Relaxed structures from a DFT study of interstitial O near the interface of SiO2 on 4H-SiC(1-100)

They can include metastable forms and reference structures, such as a clean host or a free molecule. Learned potentials proposed many of the starting structures, and made any amorphous part.

A periodic cell (C80H4O70Si112), relaxed in HSE06:
266
Lattice="12.3112 0 0 0 10.0772 0 -0.1149 0.7693 25.09" pbc="T T T"
O 8.644 4.505 0.012
Si 4.464 5.271 0.179
C 7.701 7.099 0.194
C 1.507 7.153 0.244
C 4.606 7.186 0.151
H 3.045 10.012 0.188
Si 1.509 5.265 0.347
Si 10.907 5.08 0.384
C 10.743 6.967 0.36
C 6.018 4.58 1.021
Si 6.13 2.69 1.123
Si 3.05 2.762 1.133
Si 3.065 7.748 1.136
Si 6.144 7.796 1.071
Si 0.032 2.599 1.196
C 9.421 4.396 1.223
C 0.09 4.491 1.239
C 3.039 4.654 1.208
Si 9.206 7.678 1.207
Si 12.288 7.715 1.182
C 3.063 9.613 1.21
C 9.21 9.584 1.203
C 12.263 9.586 1.211
C 6.173 9.664 1.17
Si 9.299 2.574 1.296
Si 4.608 0.2 2.032
C 4.585 2.095 2.003
Si 10.758 0.109 2.123
Si 1.521 0.159 2.061
Si 7.683 0.164 2.096
C 1.572 2.047 2.055
C 10.826 1.981 2.135
C 7.67 2.068 2.062
Si 6.12 5.214 2.849
Si 9.206 5.184 2.932
C -0.012 7.067 2.949
C 3.067 7.118 2.923
C 6.157 7.111 2.853
Si 0.005 5.168 2.98
Si 3.06 5.231 2.965
C 9.22 7.072 2.965
Si 1.54 2.679 3.833
Si 4.595 2.696 3.797
Si 7.672 2.686 3.824
C 4.608 4.587 3.803
C 7.65 4.575 3.785
C 10.752 4.552 3.828
Si 1.526 7.721 3.83
Si 4.614 7.737 3.788
Si 7.677 7.715 3.815
Si 10.763 7.693 3.849
C 1.518 9.607 3.835
C 4.611 9.626 3.808
Si 10.776 2.662 3.861
C 1.539 4.569 3.87
C 7.683 9.603 3.851
C 10.755 9.574 3.877
Si -0.012 0.154 4.734
Si 3.066 0.165 4.704
Si 6.14 0.17 4.709
Si 9.219 0.155 4.737
C 0.001 2.051 4.732
C 3.072 2.06 4.705
C 6.133 2.062 4.687
C 9.218 2.054 4.72
Si 1.523 5.203 5.632
Si 4.604 5.21 5.581
Si 7.668 5.206 5.577
Si 10.752 5.194 5.604
C 1.523 7.097 5.613
C 4.609 7.107 5.573
C 7.677 7.098 5.589
C 10.759 7.083 5.618
Si -0.017 2.684 6.494
Si 3.061 2.687 6.474
Si 6.139 2.686 6.455
Si 9.22 2.684 6.491
C -0.029 4.573 6.506
C 3.072 4.577 6.5
C 6.133 4.574 6.461
C 9.211 4.573 6.477
Si -0.02 7.718 6.506
Si 3.07 7.723 6.483
Si 6.144 7.728 6.471
Si 9.218 7.72 6.489
C -0.018 9.606 6.504
C 3.06 9.612 6.48
C 6.143 9.615 6.478
C 9.224 9.609 6.504
C 4.605 2.06 7.324
C 1.515 2.06 7.36
C 7.675 2.061 7.35
C 10.762 2.068 7.395
Si 1.52 10.243 7.375
Si 4.602 10.243 7.351
Si 7.682 10.245 7.368
Si 10.761 10.246 7.394
Si 6.132 5.209 8.229
C 6.152 7.101 8.24
Si 3.066 5.207 8.282
Si 9.215 5.211 8.257
Si 12.27 5.208 8.284
C -0.03 7.1 8.29
C 3.07 7.101 8.269
C 9.218 7.103 8.265
Si 1.499 2.682 9.124
Si 4.605 2.691 9.074
Si 7.673 2.693 9.116
C 1.499 4.573 9.146
C 7.664 4.58 9.091
Si 4.63 7.718 9.137
Si 7.683 7.734 9.145
C 4.606 9.601 9.115
C 7.689 9.619 9.138
Si 10.76 2.698 9.181
C 4.619 4.58 9.164
C 10.733 4.59 9.208
Si 1.522 7.728 9.15
Si 10.737 7.733 9.18
C 1.511 9.614 9.152
C 10.763 9.622 9.169
C 3.065 2.033 9.905
C 6.119 2.057 9.951
C 9.203 2.068 10.014
Si 3.071 10.214 9.999
Si 6.137 10.252 9.984
Si 9.224 10.262 10.037
C -0.006 2.084 10.099
Si -0.017 10.257 10.074
Si 7.653 5.223 10.836
Si 1.487 5.224 10.91
C 1.524 7.114 10.927
C 4.672 7.103 10.922
C 7.685 7.123 10.928
Si 4.655 5.209 10.973
Si 10.719 5.246 11.013
C 10.714 7.139 10.987
Si 3.044 2.691 11.598
Si 6.074 2.667 11.701
C 3.039 4.578 11.731
C 6.144 9.671 11.749
Si 9.214 2.679 11.783
C 6.212 4.54 11.846
C 9.121 4.557 11.778
Si 3.116 7.686 11.764
Si -0.027 7.751 11.8
Si 6.18 7.797 11.819
C 3.082 9.559 11.779
C 9.226 9.688 11.825
Si -0.007 2.743 11.911
C -0.042 4.639 11.916
Si 9.177 7.812 11.864
C -0.017 9.615 11.867
C 1.621 2.045 12.635
C 4.521 2.084 12.581
C 7.61 2.117 12.625
Si 4.597 10.272 12.637
C 10.742 2.081 12.697
Si 1.572 10.217 12.66
Si 7.654 10.329 12.653
Si 10.767 10.288 12.773
O 8.694 4.936 13.131
O 3.284 6.915 13.217
O 12.237 7.092 13.3
Si 2.986 5.327 13.433
O 6.386 7.5 13.447
Si 7.153 4.44 13.51
O 8.97 7.564 13.495
Si 0.08 5.497 13.603
H 10.675 2.467 13.723
O 2.125 2.512 13.919
O 7.319 2.828 13.863
H 4.634 9.82 14.042
Si 3.762 2.774 14.111
O 1.562 5.24 14.176
O 1.714 9.708 14.185
O 7.612 9.728 14.167
O 3.996 4.399 14.309
Si 7.655 8.102 14.316
O 10.823 9.84 14.347
O 6.622 5.112 14.844
O 11.386 5.077 14.792
O 4.189 2.103 15.489
Si 1.751 9.026 15.638
O 2.782 7.771 15.728
O 7.644 7.843 15.91
Si 11.179 9.443 15.88
O 0.229 8.559 15.958
Si 11.314 4.704 16.363
Si 6.085 5.188 16.364
O 5.058 6.442 16.441
O 10.975 3.127 16.479
O 9.945 8.709 16.583
O 2.279 10.155 16.682
O 11.487 0.652 16.784
Si 3.966 7.553 16.824
Si 4.175 2.866 16.918
O 5.454 3.825 16.962
O 2.92 3.864 17.109
O 0.424 4.946 17.137
O 10.105 5.5 17.058
O 4.595 9.051 17.104
O 7.402 5.308 17.24
Si 8.493 8.397 17.212
Si 11.652 2.057 17.484
O 0.888 2.446 17.733
Si 3.551 10.187 17.69
Si 1.496 3.942 17.848
O 4.162 1.595 17.927
O 7.771 9.695 17.918
Si 8.779 5.587 17.981
O 3.215 7.128 18.199
O 8.659 7.191 18.312
O 10.978 2.14 18.941
O 8.874 4.433 19.129
O 3.063 9.641 19.134
O 1.756 4.349 19.387
Si 3.237 8.073 19.517
Si 7.961 10.287 19.451
O 7.835 1.869 19.708
O 9.509 9.836 19.661
O 4.707 7.897 20.134
Si 8.484 3.323 20.274
O 1.994 7.648 20.419
O 11.628 8.205 20.385
O 6.898 9.458 20.401
Si 11.188 2.199 20.546
Si 10.589 9.407 20.779
Si 1.138 4.358 20.879
O 0.11 3.12 21.017
O 6.916 6.81 20.972
Si 6.042 8.179 20.978
O 11.424 0.689 21.094
O 9.81 2.856 21.083
O 0.338 5.765 21.06
Si 0.551 7.373 21.072
O 7.641 4.258 21.346
O 2.36 4.138 21.955
Si 7.587 5.755 22.01
O 9.61 8.939 21.964
O 9.043 6.407 22.409
O 5.504 8.363 22.491
O 0.623 7.897 22.584
Si 9.31 7.863 23.096
O 2.95 8.953 23.114
O 6.749 5.77 23.412
Si 2.683 4.488 23.502
Si 4.491 8.923 23.601
Si 1.426 8.772 23.654
O 0.798 10.285 23.71
O 4.99 10.483 23.747
O 3.999 5.435 23.762
O 10.523 0.784 23.919
O 7.671 0.913 23.884
O 1.4 5.381 23.944
O 10.62 8.01 24.039
O 7.995 8.347 23.957
H 10.824 5.402 24.075
Si 12.003 0.997 24.591
Si 6.192 1.116 24.561
Si 9.104 1.139 24.632
O 2.851 3.247 24.576
O 5.979 2.726 24.738
O -0.074 2.612 24.803
O 9.19 2.742 24.879
Si 7.148 6.066 24.964

A periodic cell (C80H4O70Si112, charge -1, net moment 1 μB), relaxed in HSE06:
266
Lattice="12.3112 0 0 0 10.0772 0 -0.1149 0.7693 25.09" pbc="T T T"
Si 7.628 5.158 0.206
Si 4.542 5.264 0.191
C 7.769 7.065 0.225
C 4.618 7.168 0.187
H 3.049 10.017 0.208
Si 1.494 5.286 0.329
C 1.506 7.178 0.264
Si 10.753 5.141 0.372
C 10.749 7.033 0.383
Si 6.121 2.64 1.099
Si 3.04 2.771 1.13
C 6.085 4.552 1.072
Si 6.165 7.734 1.084
Si 12.304 2.644 1.181
Si 9.194 2.689 1.244
C -0.002 4.531 1.192
C 9.161 4.536 1.153
C 3.043 4.664 1.203
Si 3.074 7.746 1.152
Si 9.216 7.758 1.21
Si 12.29 7.754 1.196
C 3.034 9.613 1.228
C 12.235 9.632 1.219
C 9.189 9.651 1.176
C 6.137 9.54 1.423
Si 4.572 0.192 2.048
C 1.538 2.077 2.048
C 4.564 2.084 2
Si 1.497 0.183 2.06
Si 7.676 0.186 2.088
Si 10.716 0.179 2.1
C 7.646 2.072 2.079
C 10.753 2.074 2.093
Si 6.118 5.186 2.885
Si 9.186 5.203 2.927
C 3.061 7.123 2.943
C 6.156 7.078 2.893
Si 3.054 5.237 2.96
Si 12.29 5.193 2.959
C 9.215 7.1 2.964
C 12.292 7.093 2.959
Si 1.521 2.695 3.824
Si 4.58 2.69 3.791
Si 7.659 2.688 3.831
Si 10.748 2.693 3.845
C 4.59 4.579 3.819
C 7.654 4.575 3.817
C 10.734 4.582 3.83
Si 1.519 7.736 3.835
Si 4.612 7.738 3.799
Si 7.669 7.724 3.822
Si 10.752 7.723 3.844
C 1.5 9.623 3.842
C 4.583 9.627 3.844
C 1.517 4.585 3.856
C 7.68 9.613 3.866
C 10.738 9.612 3.864
Si 3.045 0.171 4.718
Si 6.128 0.172 4.711
Si 9.209 0.17 4.744
Si 12.28 0.174 4.728
C 3.051 2.067 4.707
C 6.118 2.066 4.696
C 9.207 2.067 4.729
C 12.288 2.071 4.721
Si 1.509 5.215 5.623
Si 4.593 5.212 5.588
Si 7.663 5.213 5.59
Si 10.741 5.215 5.602
C 1.514 7.109 5.622
C 4.6 7.109 5.589
C 7.674 7.105 5.604
C 10.75 7.106 5.621
Si 3.047 2.693 6.471
Si 6.127 2.691 6.457
Si 9.212 2.694 6.494
Si 12.279 2.696 6.487
C 3.055 4.584 6.503
C 6.124 4.579 6.471
C 9.209 4.584 6.49
C 12.271 4.586 6.506
Si -0.029 7.732 6.508
Si 3.061 7.73 6.49
Si 6.137 7.732 6.478
Si 9.211 7.732 6.496
C -0.03 9.62 6.507
C 3.044 9.618 6.497
C 6.134 9.62 6.49
C 9.218 9.62 6.516
C 4.591 2.066 7.329
C 1.5 2.069 7.362
C 7.666 2.068 7.356
C 10.753 2.078 7.402
Si 4.591 10.248 7.356
Si 1.506 10.251 7.381
Si 7.674 10.252 7.373
Si 10.753 10.256 7.401
Si 6.124 5.213 8.233
Si 3.055 5.212 8.284
Si 9.211 5.218 8.263
Si 12.262 5.216 8.284
C -0.036 7.108 8.295
C 3.063 7.106 8.279
C 6.147 7.105 8.25
C 9.214 7.111 8.275
Si 1.489 2.687 9.126
Si 4.595 2.694 9.077
Si 7.665 2.697 9.118
C 7.658 4.585 9.097
Si 4.624 7.721 9.144
C 4.598 9.605 9.124
C 7.684 9.623 9.148
Si 10.754 2.703 9.185
C 1.49 4.578 9.152
C 4.61 4.583 9.169
C 10.729 4.595 9.215
Si 1.514 7.732 9.157
Si 7.677 7.738 9.152
Si 10.732 7.738 9.187
C 1.501 9.619 9.162
C 10.759 9.628 9.181
C 3.055 2.036 9.91
C 6.111 2.06 9.955
C 9.197 2.07 10.019
Si 3.062 10.217 10.007
Si 6.131 10.254 9.99
Si 9.219 10.265 10.046
C -0.012 2.087 10.108
Si -0.022 10.26 10.088
Si 7.65 5.225 10.839
Si 1.482 5.225 10.915
C 1.518 7.116 10.935
C 4.669 7.104 10.931
C 7.683 7.125 10.937
Si 4.65 5.21 10.976
Si 10.717 5.247 11.018
C 10.711 7.141 10.995
Si 3.037 2.69 11.605
Si 6.069 2.667 11.704
C 3.034 4.579 11.737
Si 9.211 2.677 11.787
C 6.209 4.539 11.847
C 9.12 4.556 11.78
Si 3.112 7.687 11.771
Si -0.03 7.752 11.81
Si 6.179 7.798 11.83
C 3.078 9.56 11.789
C 6.14 9.671 11.757
C 9.224 9.689 11.836
Si -0.011 2.742 11.92
C -0.046 4.638 11.925
Si 9.175 7.812 11.872
C -0.017 9.616 11.886
C 1.617 2.043 12.648
C 4.516 2.085 12.584
C 7.605 2.114 12.628
Si 4.594 10.273 12.644
C 10.737 2.079 12.709
Si 1.574 10.213 12.686
Si 7.651 10.325 12.663
Si 10.765 10.285 12.793
O 8.693 4.935 13.132
O 3.28 6.916 13.223
O 12.232 7.089 13.308
Si 2.985 5.328 13.439
Si 7.153 4.438 13.508
O 6.39 7.503 13.457
O 8.972 7.562 13.502
Si 0.078 5.495 13.612
H 10.669 2.47 13.733
O 2.123 2.519 13.928
O 7.316 2.827 13.865
H 4.634 9.823 14.049
Si 3.762 2.775 14.118
O 1.561 5.241 14.181
O 1.742 9.707 14.214
O 7.612 9.724 14.178
O 3.997 4.399 14.311
Si 7.661 8.098 14.333
O 10.829 9.832 14.367
O 6.623 5.114 14.836
O 11.39 5.074 14.804
O 4.193 2.093 15.486
Si 1.776 9.004 15.667
O 2.8 7.742 15.756
O 7.665 7.828 15.922
Si 11.194 9.416 15.898
O 0.249 8.536 15.958
Si 11.343 4.674 16.373
Si 6.113 5.167 16.367
O 5.086 6.419 16.446
O 11.028 3.09 16.456
O 9.97 8.664 16.598
O 2.302 10.108 16.736
O 11.514 0.62 16.805
Si 4.002 7.534 16.841
Si 4.205 2.845 16.924
O 5.489 3.796 16.946
O 2.961 3.857 17.118
O 0.46 4.922 17.13
O 10.138 5.446 17.094
O 4.637 9.033 17.083
O 7.444 5.273 17.216
Si 8.518 8.351 17.242
Si 11.701 2.035 17.483
O 0.941 2.423 17.709
Si 3.605 10.155 17.716
O 4.196 1.571 17.92
Si 1.534 3.924 17.852
Si 8.8 5.52 18.008
O 7.804 9.641 17.954
O 3.291 7.112 18.233
O 8.68 7.13 18.328
O 11.048 2.153 18.94
O 8.867 4.348 19.128
O 3.187 9.604 19.174
O 1.782 4.34 19.385
Si 8.021 10.225 19.497
Si 3.349 8.036 19.57
O 9.591 9.79 19.641
O 7.916 1.8 19.713
O 4.813 7.808 20.184
Si 8.512 3.254 20.323
O 11.703 8.193 20.406
O 7.024 9.322 20.442
Si 11.255 2.189 20.548
O 2.083 7.635 20.454
Si 10.664 9.403 20.779
Si 1.195 4.359 20.892
O 0.164 3.124 21.03
O 11.522 0.676 21.064
O 9.872 2.804 21.093
O 0.404 5.771 21.077
Si 0.631 7.376 21.099
Si 6.104 8.133 21.102
O 6.911 6.737 21.3
O 7.811 4.262 21.408
O 2.42 4.155 21.955
O 9.677 9.007 21.983
O 5.904 2.067 22.086
Si 7.793 5.685 22.176
O 9.235 6.463 22.366
O 5.495 8.473 22.545
O 0.705 7.922 22.602
Si 9.369 7.915 23.097
O 2.991 9.073 23.217
Si 6.17 1.6 23.516
Si 2.756 4.498 23.5
O 7.329 5.484 23.731
Si 1.458 8.827 23.686
Si 4.544 9.026 23.708
O 0.772 10.314 23.722
O 7.707 0.945 23.771
O 4.095 5.413 23.775
O 10.503 0.877 23.925
O 1.47 5.41 23.928
O 8.006 8.248 23.951
H 10.688 5.493 24.052
O 10.656 8.113 24.07
O 5.112 10.485 24.083
Si 11.98 1.039 24.593
Si 9.047 1.222 24.582
O 2.858 3.256 24.58
O 6.041 2.748 24.73
O -0.083 2.654 24.797
O 9.112 2.84 24.837

A periodic cell (C80H4O70Si112, charge -2), relaxed in HSE06:
266
Lattice="12.3112 0 0 0 10.0772 0 -0.1149 0.7693 25.09" pbc="T T T"
Si 7.626 5.18 0.223
Si 4.537 5.279 0.199
C 7.756 7.076 0.216
C 4.609 7.196 0.178
H 3.039 10.034 0.19
Si 10.791 5.019 0.273
C 1.505 7.18 0.27
Si 1.496 5.303 0.362
C 10.746 7.027 0.421
Si 12.153 2.717 0.972
Si 9.373 2.765 1.029
Si 6.136 2.674 1.149
Si 3.013 2.781 1.141
C 6.072 4.572 1.058
C 9.114 4.615 1.146
Si 3.056 7.775 1.148
Si 6.174 7.784 1.066
C 0.061 4.62 1.234
C 3.06 4.68 1.201
Si 9.228 7.732 1.226
Si 12.269 7.736 1.212
C 3.039 9.64 1.215
C 9.181 9.618 1.207
C 12.234 9.602 1.219
C 6.163 9.659 1.186
Si 1.479 0.236 2.027
Si 4.591 0.217 2.029
C 1.495 2.117 2.004
C 4.559 2.109 2.011
Si 7.678 0.231 2.09
Si 10.72 0.17 2.097
C 10.752 2.021 2.098
C 7.673 2.111 2.058
Si 6.119 5.213 2.873
Si 9.18 5.216 2.899
C 3.056 7.145 2.936
C 6.152 7.118 2.865
Si 12.296 5.219 2.954
Si 3.048 5.253 2.955
C 9.206 7.109 2.986
C 12.29 7.113 2.988
Si 1.5 2.712 3.772
Si 4.575 2.712 3.79
Si 7.666 2.708 3.79
Si 10.741 2.69 3.801
C 4.591 4.606 3.815
C 7.647 4.599 3.812
C 10.73 4.587 3.813
Si 7.668 7.745 3.812
Si 10.747 7.735 3.847
Si 1.512 7.764 3.828
Si 4.607 7.759 3.781
C 1.501 9.649 3.825
C 4.595 9.646 3.816
C 1.521 4.604 3.862
C 7.667 9.632 3.855
C 10.733 9.612 3.871
Si 3.043 0.198 4.686
Si 6.128 0.199 4.698
Si 9.204 0.189 4.724
Si 12.277 0.193 4.708
C 3.04 2.09 4.694
C 6.118 2.089 4.692
C 9.201 2.083 4.721
C 12.281 2.086 4.709
Si 1.509 5.23 5.612
Si 4.591 5.231 5.577
Si 7.659 5.228 5.574
Si 10.735 5.22 5.578
C 1.514 7.127 5.621
C 4.599 7.129 5.58
C 7.664 7.122 5.601
C 10.745 7.111 5.626
Si 6.125 2.708 6.442
Si 3.039 2.71 6.452
Si 9.207 2.708 6.473
Si 12.275 2.71 6.463
C 3.055 4.601 6.502
C 6.12 4.597 6.469
C 9.203 4.597 6.484
C 12.268 4.599 6.499
Si 3.059 7.749 6.476
Si 9.206 7.746 6.483
Si 12.278 7.745 6.495
Si 6.133 7.751 6.467
C 3.045 9.637 6.48
C 6.129 9.638 6.483
C 9.211 9.634 6.507
C 12.279 9.634 6.499
C 4.586 2.084 7.322
Si 4.587 10.267 7.34
C 1.494 2.084 7.353
C 7.662 2.084 7.351
C 10.75 2.092 7.394
Si 1.504 10.267 7.36
Si 7.67 10.268 7.358
Si 10.749 10.271 7.382
Si 6.122 5.229 8.222
Si 9.207 5.231 8.248
C 6.142 7.121 8.247
Si 3.053 5.227 8.272
Si 12.258 5.229 8.268
C 3.061 7.122 8.274
C 9.208 7.124 8.271
C 12.272 7.122 8.292
Si 1.484 2.701 9.109
Si 4.591 2.709 9.062
Si 7.662 2.712 9.104
C 1.486 4.592 9.146
C 7.655 4.599 9.093
Si 1.511 7.746 9.143
Si 4.621 7.737 9.133
Si 7.673 7.753 9.141
C 4.594 9.621 9.117
C 7.679 9.638 9.141
Si 10.75 2.716 9.168
C 4.608 4.598 9.166
C 10.725 4.609 9.209
Si 10.728 7.752 9.174
C 1.499 9.633 9.152
C 10.755 9.641 9.173
C 3.05 2.05 9.902
C 6.107 2.074 9.948
C 9.194 2.084 10.012
Si 3.058 10.231 9.992
Si 6.127 10.269 9.977
Si 9.215 10.279 10.031
C -0.016 2.101 10.101
Si -0.025 10.273 10.071
Si 7.647 5.238 10.829
Si 1.478 5.238 10.903
C 1.515 7.129 10.929
C 4.665 7.118 10.927
C 7.678 7.138 10.934
Si 4.646 5.224 10.964
Si 10.713 5.26 11.005
C 10.707 7.154 10.99
Si 3.032 2.703 11.591
Si 6.067 2.681 11.69
C 3.03 4.59 11.731
C 6.137 9.684 11.749
Si 9.207 2.69 11.775
C 6.206 4.553 11.844
C 9.116 4.569 11.775
Si 3.108 7.699 11.761
Si -0.034 7.762 11.8
Si 6.174 7.81 11.821
C 3.073 9.572 11.782
C 9.22 9.701 11.828
Si -0.015 2.753 11.907
C -0.051 4.65 11.922
Si 9.171 7.824 11.862
C -0.02 9.628 11.878
C 1.614 2.054 12.641
C 4.513 2.098 12.573
C 7.601 2.128 12.621
Si 4.59 10.286 12.63
C 10.733 2.091 12.702
Si 1.57 10.225 12.673
Si 7.647 10.34 12.651
Si 10.76 10.296 12.777
O 8.693 4.945 13.132
O 3.276 6.927 13.219
O 12.23 7.101 13.304
Si 2.982 5.338 13.427
Si 7.15 4.449 13.497
O 6.384 7.519 13.456
O 8.968 7.578 13.499
Si 0.078 5.506 13.604
H 10.666 2.482 13.725
O 2.12 2.526 13.924
O 7.314 2.839 13.861
H 4.629 9.841 14.039
Si 3.759 2.784 14.1
O 1.561 5.252 14.178
O 1.732 9.722 14.209
O 7.609 9.742 14.172
O 3.992 4.408 14.308
Si 7.656 8.116 14.322
O 10.821 9.839 14.357
O 6.627 5.12 14.836
O 11.402 5.093 14.816
O 4.198 2.095 15.469
O 2.796 7.75 15.742
Si 1.768 9.01 15.652
O 7.659 7.848 15.918
Si 11.189 9.424 15.882
O 0.242 8.539 15.951
Si 11.35 4.685 16.379
Si 6.111 5.169 16.361
O 11.031 3.101 16.462
O 5.08 6.419 16.451
O 9.964 8.687 16.601
O 2.295 10.106 16.734
O 11.52 0.63 16.784
Si 3.992 7.535 16.83
Si 4.202 2.845 16.902
O 5.487 3.796 16.946
O 2.957 3.854 17.091
O 10.138 5.45 17.101
O 4.632 9.033 17.077
O 0.46 4.925 17.156
O 7.437 5.274 17.223
Si 8.512 8.365 17.238
Si 11.704 2.036 17.478
O 0.944 2.421 17.708
Si 3.599 10.153 17.708
O 4.192 1.573 17.909
Si 1.544 3.919 17.854
Si 8.798 5.53 18.007
O 7.793 9.645 17.974
O 3.265 7.12 18.217
O 8.674 7.14 18.32
O 11.046 2.134 18.934
O 8.862 4.359 19.135
O 3.193 9.607 19.174
O 1.843 4.305 19.385
Si 8.017 10.201 19.527
Si 3.332 8.03 19.564
O 9.582 9.779 19.659
O 7.888 1.788 19.795
O 4.809 7.793 20.149
Si 8.547 3.263 20.331
O 2.066 7.633 20.446
O 11.7 8.175 20.372
Si 11.282 2.169 20.544
O 6.997 9.313 20.469
Si 10.667 9.374 20.792
Si 1.224 4.336 20.888
O 0.212 3.082 20.997
O 0.398 5.731 20.999
O 11.523 0.654 21.052
O 9.909 2.819 21.079
Si 0.609 7.336 21.081
Si 6.094 8.071 21.096
O 6.895 6.671 21.249
O 7.773 4.203 21.427
O 2.439 4.169 21.964
O 9.69 8.968 21.988
Si 7.791 5.667 22.189
O 9.223 6.455 22.304
O 5.465 8.366 22.535
O 0.636 7.809 22.598
Si 9.4 7.873 23.126
O 2.92 8.926 23.124
Si 2.755 4.526 23.529
Si 4.45 8.925 23.648
O 7.32 5.48 23.728
Si 1.395 8.732 23.677
O 0.7 10.198 23.651
O 4.097 5.454 23.759
O 4.92 10.49 23.769
O 7.59 0.735 23.853
O 10.473 0.944 23.95
O 1.47 5.423 23.944
H 10.835 6.007 23.91
O 7.991 8.172 23.915
O 10.615 8.231 24.13
Si 11.996 0.979 24.586
Si 6.155 1.092 24.574
Si 8.999 1.133 24.623
O 2.917 3.279 24.575
O 0.197 2.494 24.756
O 5.934 2.696 24.756
O 8.718 2.699 24.809
O 10.679 4.037 25.067
